Sr2GaTaO6 (I4/m), Ga on Sr's site, in the growth that favours it most by r2SCAN with HSE06 band edges => formation energy with Fermi level at valence band top (charge +1) -0.42 eV, formation energy with Fermi level at valence band top (charge 0) 2.69 eV, formation energy with Fermi level at valence band top (charge -1) 5.40 eV
pre-perovskite lead titanate(001) slab, terminated by a half layer of PbTiO3 over PbTiO3, from the bulk band edges by DFT-HSE06 => ionization energy 6.4 eV; vs expt.: PbTiO3 (P4mm): ionisation energy 6.9 eV (valence band maximum relative to vacuum)
MgZnSn2As4 (I-4), oxygen substituting for arsenic (O(As)), optimal growth conditions for forming the defect by r2SCAN+rVV10 with HSE06 band edges (remark: further charges may be stable) => formation energy with Fermi level at valence band top (charge +1) 2.56 eV, formation energy with Fermi level at valence band top (charge 0) 3.16 eV, formation energy with Fermi level at valence band top (charge -1) 3.71 eV
Ag3NbSe2S2(110) slab (Cmm2), terminated by a half layer of Ag over Se by r2SCAN+rVV10 => surface energy 0.4 J/m2
Zn2GaF8 (P-1) by r2SCAN+rVV10 => site moments (Zn) 0.17 μB
L12 titanium trialuminide, dilute La impurity by DFT-r2SCAN (remark: it replaces Ti; with a chemical potential of -1.63 eV for the replaced atom) => heat of solution from its element -0.28 eV
SrWON2 (P1), interstitial H, in the growth that favours it most by r2SCAN with HSE06 band edges => formation energy with Fermi level at valence band top (charge +1) -0.15 eV, formation energy with Fermi level at valence band top (charge 0) 1.25 eV, formation energy with Fermi level at valence band top (charge -1) 3.00 eV
Gd3BiO7 (P-1), neutral O vacancy, site 2i at 0.29 0.07 0.51, O-rich by DFT-r2SCAN => unrelaxed formation energy 3.53 eV, change of net moment 0.0 μB
4H-SiC (P63mc), Sc on Si's site next to a vacancy of C by DFT-HSE06 (remark: another spin is within 0.1 eV) => net spin moment (charge -1) 0 μB
BiSb3Te6 (R-3m), fluorine substituting for tellurium (F(Te)), Wyckoff position 18h (0.16, 0.84, 0.12) by r2SCAN+rVV10 with HSE06 band edges (remark: further charges may be stable) => zero phonon line (electron capture at charge 0) 0.29 eV, relaxation energy (electron capture at charge 0) 0.34 eV, mean phonon energy (electron capture at charge 0) 10 meV, lower bound on the Huang Rhys factor (electron capture at charge 0) 35.2, classical barrier to nonradiative capture (electron capture at charge 0) 0.00 eV
Dy2Co7B3(10-10) slab (P6/mmm), terminated by Dy4Co4 over CoB3 by DFT-r2SCAN => work function 3.8 eV
stannite-type copper cadmium tin selenide, lithium substituting for cadmium (Li(Cd)) by r2SCAN with HSE06 band edges => transition level above valence band (0/-1) 0.04 eV, transition level below conduction band (0/-1) 0.57 eV
NaZnP (P4/nmm), zinc antisite on the sodium site (Zn(Na)) by r2SCAN with HSE06 band edges (remark: further charges may be stable) => emission width at 300 K (hole capture at charge -1) 0.30 eV
low quartz (silica), arsenic–vacancy defect pair (As(Si)–V(O)) by DFT-r2SCAN (remark: at or just beyond a band edge in HSE06) => transition level above valence band (-1/-2) 6.75 eV
zinc-blende SiGe (F-43m), boron–phosphorus defect pair (B(Ge)–P(Ge)), alloy with ordered site occupancy by DFT-HSE06 => binding energy (positive if they attract) (B_Ge(-1) + P_Ge(+1) → B_Ge–P_Ge(0)) 0.27 eV
h-boron nitride, carbon–vacancy defect pair (C(N)–V(B)) by DFT-HSE06 (remark: C_N–v_B(-3) may not be converged; C_N–v_B can rearrange into a lower defect; v_B can rearrange into a lower defect) => binding energy (positive if they attract) (C_N(-1) + v_B(-2) → C_N–v_B(-3)) -0.87 eV